Simulation summary

- rhombohedral Ba3SeO6 (R-3, rhombohedral): r2SCAN E(VB) − E(VB−1) 0.02 eV
- orthorhombic Ba2PtO3 (Immm, orthorhombic): r2SCAN E(VB) − E(VB−1) 0.29 eV
- tetragonal KH4Cl5 (I4_1/a, tetragonal): r2SCAN E(VB) − E(VB−1) 0.00 eV
- triclinic CsLuP2S6 (P-1, triclinic): r2SCAN+rVV10 E(VB) − E(VB−1) 0.07 eV